Simulation summary

ZnO, pair made of a silver dopant on a zinc site and a zinc self-interstitial, minimum-energy configuration at every charge state
functional: HSE
remark: not checked against measurements
ΔEf (q = +1, EF = E_VBM) at a hydrostatic volume change ΔV/V0 = -1.5%: 262 meV
ΔEf (q = +1, EF = E_VBM) at a hydrostatic volume change ΔV/V0 = +1.5%: -254 meV
change in defect formation energy at -2% biaxial strain in the (001) plane for charge state +1, with the Fermi level at the VBM: 291 meV
change in defect formation energy at +2% biaxial strain in the (001) plane for charge state +1, with the Fermi level at the VBM: -339 meV
change in defect formation energy at -1% strain under uniaxial stress along [100] for charge state +1, most favorable orientation, Fermi level at the VBM: 55 meV
change in defect formation energy at +1% strain under uniaxial stress along [100] for charge state +1, most favorable orientation, Fermi level at the VBM: -32 meV

corundum (Al2O3), gold at an interstitial site, minimum-energy configuration at every charge state
functional: HSE
remark: a doubtful state; not checked against measurements
ΔEf (q = -1, EF = E_VBM) at a hydrostatic volume change ΔV/V0 = -1.5%: 643 meV
ΔEf (q = -1, EF = E_VBM) at a hydrostatic volume change ΔV/V0 = +1.5%: -632 meV
change in defect formation energy at -2% biaxial strain in the (001) plane for charge state -1, with the Fermi level at the VBM: 1155 meV
change in defect formation energy at +2% biaxial strain in the (001) plane for charge state -1, with the Fermi level at the VBM: -1467 meV
change in defect formation energy at -1% strain under uniaxial stress along [100] for charge state -1, most favorable orientation, Fermi level at the VBM: 142 meV
change in defect formation energy at +1% strain under uniaxial stress along [100] for charge state -1, most favorable orientation, Fermi level at the VBM: -341 meV

zinc-blende GaAs in F-43m, interstitial N, in its lowest form at each charge
functional: HSE
formation energy relative to the unstrained crystal at -1.5% hydrostatic volume strain, defect charge 0: 75 meV
formation energy relative to the unstrained crystal at +1.5% hydrostatic volume strain, defect charge 0: -73 meV
formation energy relative to the unstrained crystal at -2% biaxial strain in the (001) plane, most stable orientation, defect charge 0: -149 meV
formation energy relative to the unstrained crystal at +2% biaxial strain in the (001) plane, most stable orientation, defect charge 0: -246 meV
change in defect formation energy at -1% strain under uniaxial stress along [110] for charge state 0, most favorable orientation: -85 meV
change in defect formation energy at +1% strain under uniaxial stress along [110] for charge state 0, most favorable orientation: -59 meV

Si, pair made of nitrogen at a substitutional site and selenium at a substitutional site, minimum-energy configuration at every charge state
functional: HSE
ΔEf (q = +1, EF = E_VBM) at a hydrostatic volume change ΔV/V0 = -1.5%: -156 meV
ΔEf (q = +1, EF = E_VBM) at a hydrostatic volume change ΔV/V0 = +1.5%: 147 meV
formation energy relative to the unstrained crystal at -2% biaxial strain in the (001) plane, most stable orientation, defect charge +1, Fermi energy at the valence band edge: -195 meV
formation energy relative to the unstrained crystal at +2% biaxial strain in the (001) plane, most stable orientation, defect charge +1, Fermi energy at the valence band edge: 390 meV
change in defect formation energy at -1% strain under uniaxial stress along [110] for charge state +1, most favorable orientation, Fermi level at the VBM: -74 meV
change in defect formation energy at +1% strain under uniaxial stress along [110] for charge state +1, most favorable orientation, Fermi level at the VBM: 9 meV

cuprite Cu2O, pair made of a chlorine dopant on an oxygen site and a missing oxygen atom, minimum-energy configuration at every charge state
functional: HSE
remark: not checked against measurements
ΔEf (q = -1, EF = E_VBM) at a hydrostatic volume change ΔV/V0 = -1.5%: -118 meV
ΔEf (q = -1, EF = E_VBM) at a hydrostatic volume change ΔV/V0 = +1.5%: 92 meV
formation energy relative to the unstrained crystal at -2% biaxial strain in the (001) plane, most stable orientation, defect charge -1, Fermi energy at the valence band edge: -149 meV
formation energy relative to the unstrained crystal at +2% biaxial strain in the (001) plane, most stable orientation, defect charge -1, Fermi energy at the valence band edge: -80 meV
change in defect formation energy at -1% strain under uniaxial stress along [110] for charge state -1, most favorable orientation, Fermi level at the VBM: -96 meV
change in defect formation energy at +1% strain under uniaxial stress along [110] for charge state -1, most favorable orientation, Fermi level at the VBM: -62 meV

rock-salt TaC, lithium dopant on a tantalum site
functional: GGA-PBEsol
remark: not checked against measurements
change in defect formation energy at -1.5% volumetric strain under hydrostatic deformation: -68 meV
change in defect formation energy at +1.5% volumetric strain under hydrostatic deformation: 55 meV
formation energy relative to the unstrained crystal at -2% biaxial strain in the (001) plane: -223 meV
formation energy relative to the unstrained crystal at +2% biaxial strain in the (001) plane: 73 meV
strain-induced shift in formation energy, uniaxial stress along [100], ε = -1%: -38 meV
strain-induced shift in formation energy, uniaxial stress along [100], ε = +1%: 19 meV

tetragonal HfSiO4 in I4_1/amd, pair made of a fluorine dopant on an oxygen site and a silicon-on-hafnium antisite, minimum-energy configuration at every charge state
functional: HSE
remark: not checked against measurements
ΔEf (q = +1, EF = E_VBM) at a hydrostatic volume change ΔV/V0 = -1.5%: -142 meV
ΔEf (q = +1, EF = E_VBM) at a hydrostatic volume change ΔV/V0 = +1.5%: 115 meV
change in defect formation energy at -2% biaxial strain in the (001) plane for charge state +1, with the Fermi level at the VBM: -680 meV
change in defect formation energy at +2% biaxial strain in the (001) plane for charge state +1, with the Fermi level at the VBM: 507 meV
change in defect formation energy at -1% strain under uniaxial stress along [100] for charge state +1, most favorable orientation, Fermi level at the VBM: -232 meV
change in defect formation energy at +1% strain under uniaxial stress along [100] for charge state +1, most favorable orientation, Fermi level at the VBM: 46 meV

InP, molybdenum dopant on an indium site, minimum-energy configuration at every charge state
functional: HSE
ΔEf (q = +1, EF = E_VBM) at a hydrostatic volume change ΔV/V0 = -1.5%: -49 meV
ΔEf (q = +1, EF = E_VBM) at a hydrostatic volume change ΔV/V0 = +1.5%: 48 meV
change in defect formation energy at -2% biaxial strain in the (001) plane for charge state +1, with the Fermi level at the VBM: 6 meV
change in defect formation energy at +2% biaxial strain in the (001) plane for charge state +1, with the Fermi level at the VBM: 182 meV
change in defect formation energy at -1% strain under uniaxial stress along [110], charge state +1, Fermi level at the VBM: 35 meV
change in defect formation energy at +1% strain under uniaxial stress along [110], charge state +1, Fermi level at the VBM: 46 meV

m-HfO2, pair made of an aluminum dopant on a hafnium site and a sulfur dopant on an oxygen site, minimum-energy configuration at every charge state
functional: HSE
remark: not checked against measurements
ΔEf (q = -1, EF = E_VBM) at a hydrostatic volume change ΔV/V0 = -1.5%: 210 meV
ΔEf (q = -1, EF = E_VBM) at a hydrostatic volume change ΔV/V0 = +1.5%: -197 meV
change in defect formation energy at -2% biaxial strain in the (001) plane for charge state -1, with the Fermi level at the VBM: 88 meV
change in defect formation energy at +2% biaxial strain in the (001) plane for charge state -1, with the Fermi level at the VBM: -187 meV
change in defect formation energy at -1% strain under uniaxial stress along [100], charge state -1, Fermi level at the VBM: 71 meV
change in defect formation energy at +1% strain under uniaxial stress along [100], charge state -1, Fermi level at the VBM: -71 meV

β-Ga2O3 in C2/m, Li on Ga's site next to Sn on Ga's site, in its lowest form at each charge
functional: HSE
remark: the supercell may bias an open shell's anisotropy; not checked against measurements
formation energy relative to the unstrained crystal at -1.5% hydrostatic volume strain, defect charge 0: 143 meV
formation energy relative to the unstrained crystal at +1.5% hydrostatic volume strain, defect charge 0: -150 meV
strain-induced shift in formation energy under -2% in-plane biaxial strain on (001), charge state q = 0: 235 meV
strain-induced shift in formation energy under +2% in-plane biaxial strain on (001), charge state q = 0: -291 meV
ΔE^f (q = 0, σ ∥ [100], ε = -1%): 34 meV
ΔE^f (q = 0, σ ∥ [100], ε = +1%): -35 meV

ZnSe, pair made of a missing selenium atom and a missing selenium atom, minimum-energy configuration at every charge state
functional: HSE
remark: the pair may not be bound; not checked against measurements
ΔEf (q = +4, EF = E_VBM) at a hydrostatic volume change ΔV/V0 = -1.5%: 334 meV
ΔEf (q = +4, EF = E_VBM) at a hydrostatic volume change ΔV/V0 = +1.5%: -339 meV
formation energy relative to the unstrained crystal at -2% biaxial strain in the (001) plane, most stable orientation, defect charge +4, Fermi energy at the valence band edge: 565 meV
formation energy relative to the unstrained crystal at +2% biaxial strain in the (001) plane, most stable orientation, defect charge +4, Fermi energy at the valence band edge: -42 meV
change in defect formation energy at -1% strain under uniaxial stress along [110] for charge state +4, most favorable orientation, Fermi level at the VBM: 262 meV
change in defect formation energy at +1% strain under uniaxial stress along [110] for charge state +4, most favorable orientation, Fermi level at the VBM: -5 meV

rutile GeO2 in P42/mnm, As on Ge's site next to As on Ge's site, in its lowest form at each charge
functional: HSE
remark: the pair may not be bound; not checked against measurements
ΔEf (q = +2, EF = E_VBM) at a hydrostatic volume change ΔV/V0 = -1.5%: -17 meV
ΔEf (q = +2, EF = E_VBM) at a hydrostatic volume change ΔV/V0 = +1.5%: 8 meV
change in defect formation energy at -2% biaxial strain in the (001) plane for charge state +2, with the Fermi level at the VBM: -19 meV
change in defect formation energy at +2% biaxial strain in the (001) plane for charge state +2, with the Fermi level at the VBM: -111 meV
change in defect formation energy at -1% strain under uniaxial stress along [100], charge state +2, Fermi level at the VBM: -9 meV
change in defect formation energy at +1% strain under uniaxial stress along [100], charge state +2, Fermi level at the VBM: -20 meV